- BGaAlP3 in Imm2, No. 44: r²SCAN (remark: doubtful: it includes the strain energy of another functional's geometry) E_f -0.35 eV atom⁻¹
- Cd4HgTe5 in Imm2: Stillinger-Weber (force field) wavenumber of the lowest-lying optical phonon at the Brillouin zone centre (negative if imaginary) 39.80 cm-1
- BiSbSe3, sheet: GGA-PBE ionisation energy 5.63 eV
- GeSi9 in I-4m2: GGA-PBEsol a 3.862 Å, lattice parameter c 27.22 Å
- Ni2InSn in Fm-3m, (110) surface, 4.5 Å film: GGA-PBE (remark: doubtful) electronic DOS in a window of about ±0.2 eV centered on the Fermi energy 0.573 states/eV per atom
- TlInS2-II in R-3m, (11-20) surface, 5.8 Å film: LDA electron affinity (EA) 4.26 eV
- (10-10) ordered Sc0.5Ga0.5N surface in R-3m, No. 166, 4.5 Å film: GGA-PBEsol mean NN distance 1.930 Å, vertical distance between the film's topmost and bottommost nuclei 4.410 Å, shortest interatomic contact 1.753 Å
- cesium lead bromide in Amm2, No. 38: LAK computed band gap Eg 2.41 eV
- (0 0 1) C54-titanium disilicide surface, 6.4 Å film: GGA-PBEsol mean NN distance 2.529 Å, vertical distance between the film's topmost and bottommost nuclei 4.301 Å, shortest interatomic contact 2.511 Å
- SnSiGeO6 in P1, No. 1, neutral missing O atom (site 5 of 6), 27-atom cell: PBEsol+D3(BJ) computed widest gap in the density of states around EF 2.917 eV, computed ε(lowest unoccupied) − ε(highest occupied) 2.917 eV
- (0 1 0) ordered PtSe0.5Te1.5 surface in Cm, No. 8, 8.0 Å film: r²SCAN work function φ 4.99 eV
- In2GaAl3N6 in P3m1, Ge substituting for N (site 6 of 6), 1 in 18: r2SCANh computed widest gap in the density of states around EF 0.755 eV, computed ε(lowest unoccupied) − ε(highest occupied) 0.000 eV, M_tot per cell 1 μB, maximum atom-resolved spin moment 0.213 μB
- indium copper oxide (InCu3O2) in R-3m, No. 166: GGA-PBEsol electronic DOS in a window of about ±0.2 eV centered on the Fermi energy 0.082 states/eV per atom
- Ag2CuSn intermetallic in Pm, No. 6, (0 1 0) facet, 6.9 Å film: GGA-PBEsol surface energy per unit area 0.84 J/m²
- Zn2PBr in R3m, sheet, 2 layers: PBE+D3(BJ) mean NN distance 2.364 Å, geometric thickness (center to center of the outermost atoms) 10.45 Å, average layer spacing d_avg 6.816 Å
- Mo2S3Se, sheet: RPBE (remark: doubtful) electron affinity (EA) 4.15 eV
- MoPtNi intermetallic in Imm2, No. 44: PET-OMat-S (machine-learned potential) E_f -0.26 eV atom⁻¹
- TiWO4 in P-421m, (100) surface, 9.6 Å film: LDA computed band gap Eg 0.00 eV
- beryllium zinc oxide (Be3ZnO4) in Amm2, No. 38, (0 1 0) facet, 17.0 Å film: PBE+D3 electron affinity (EA) 4.01 eV
- LiNbO3-type ZnSnO3 in R3c, (11-20) surface, 8.0 Å film: GGA-PBE surface energy per unit area 1.19 J/m²
- Fe2Ni3 intermetallic in C2/m, No. 12, (1 0 0) facet, 3.6 Å film: GGA-PBEsol net magnetization 1.59 μ_B/atom
- (0001) tin dioxide surface in P3_121, No. 152, 6.3 Å film: HSE06@PBE electron affinity (EA) 6.21 eV [experiment: SnO2 (P42/mnm): electron affinity = 4.8 eV]
- ordered Hf0.5Zr0.5N in P4/mmm, No. 123, under -0.8% of biaxial strain in the (001) plane: GGA-PBE electronic DOS in a window of about ±0.4 eV centered on the Fermi energy 0.297 states/eV per atom
- indium gallium aluminum arsenide (InGaAlAs3), (010)-oriented film, about 10 Å thick ({100} on the underlying tetragonal axes): PW91 electron affinity (EA) 4.19 eV
- O1-CoO2 in P-3m1, sheet, 5 layers: LDA (VWN) electronic DOS in a window of about ±0.2 eV centered on the Fermi energy 0.846 states/eV per atom, spin polarization near the Fermi level -57.38 %, maximum atom-resolved spin moment 0.713 μB
- MoNi intermetallic in P4/mmm, No. 123, (1 1 0) facet, 9.2 Å film: GGA-PBE electronic DOS in a window of about ±0.2 eV centered on the Fermi energy 1.018 states/eV per atom
- MgB2TiO6 in R-3, No. 148, In dopant on a Mg site, 1 in 4: LAK M_tot per cell 1 μB, maximum atom-resolved spin moment 0.303 μB
- HfSSe in Cm, No. 8, isolated sheet, 1 layer: HSE06@PBE computed band gap Eg 1.51 eV
- CuPt-ordered InP0.5As0.5, neutral In antisite on the P site, 28-atom cell: r²SCAN (remark: doubtful: the moment doesn't fit the electron count, so bands are partly filled on this k-mesh) M_tot per cell 1.254 μB, maximum atom-resolved spin moment 0.187 μB
- α-Ti in P63/mmc, neutral Ti vacancy, 36-atom cell, from the pure elements: MACE-MPA-0 (machine-learned potential) E_form 2.25 eV [experiment: Ti (P63/mmc): vacancy formation energy = 1.27 eV]
- TaNbW2S8 in Pmm2, Sb substituting for W (site 2 of 2), 1 in 4: PBE+D3(BJ) a 3.305 Å, b 11.97 Å, lattice parameter c 5.691 Å, mean dopant-site bond length (CN = 6) 2.592 Å, per-atom volume change ΔV/V0 3.957 %
- Mo2SSeTe2 in P3m1, neutral Se vacancy (site 1 of 2), 36-atom cell: rev-vdW-DF2 (remark: doubtful) M_tot per cell 0.108 μB, maximum atom-resolved spin moment 0.031 μB